Formula, Space group, Case, Functional, Result
Zr2TiN2, C2/m, interstitial Cl, r²SCAN, difference in total cell magnetic moment (with minus without one interstitial Cl atom) 0.00 μB
bismuth tantalum oxide Bi3TaO7, "C2221, #20", -, HSE06, calculated band gap 3.40 eV